DFT results

We ran GGA-PBEsol on Ti2N2O [I4/mmm] (remark: doubtful: two programs disagree under PBEsol) and found that its direction-averaged CLTE at 300 K is 1.475 ×10⁻⁶ K⁻¹.
When Mg4NiTl [I422, no. 97] is calculated with PET-OMat-S (machine-learned potential), the bulk modulus B is 53 GPa.
When Lu6N3S2O [C2/m, no. 12] is calculated with r²SCAN, the ΔH_f is -2.19 eV atom⁻¹.
When Ti4InC2P [P-6m2, no. 187] is calculated with r²SCAN, the average volume per atom is 13.8 Å³ per atom.
We ran r²SCAN+rVV10 on Hf3Pt2SSe9 [P3m1] (-0.5% uniaxial strain along [1-100]) and found that its average volume per atom is 23.6 Å³ per atom.
When Ti2TaW3 [P3m1, no. 156] is calculated with r²SCAN+D3(BJ)+SOC, the calculated band-gap energy is 0.00 eV.
We ran WC on La3AuGa2 [P4/mmm] and found that its DOS within ~0.2 eV of E_F is 0.997 states/eV per atom.
We ran SevenNet-0+D3(BJ) (machine-learned potential) on Mg2Si [Fm-3m] (+2% biaxial strain in the (111) plane, other dimensions held) and found that its energy difference ΔE with respect to the unstrained lattice is 6.992 meV/atom and its average in-plane normal stress (+ tensile, − compressive) is 2.526 GPa.
When Ti3Nb2Pd [P4/mmm, no. 123] is calculated with r²SCAN, the calculated band-gap energy is 0.00 eV.
When BaSr3Co2Pd2N2 [Fmmm] is calculated with SevenNet-0 (machine-learned potential) (remark: doubtful: the cell and its end members may not have kept one structure), the mixing energy relative to Sr2CoPdN and Ba2CoPdN in the P4/mmm structure is 7.316 meV/atom.
We ran PET-MAD-S 1.6 (machine-learned potential) on CsLiHfBr4Cl2 [C2, no. 5] and found that its lowest ω_opt(Γ) (< 0 if imaginary) is 26.59 cm^-1.
When Sr3ZnGa3Si2 [P-62m] is calculated with PBEsol+D3(BJ), the ΔH_f is -0.41 eV atom⁻¹.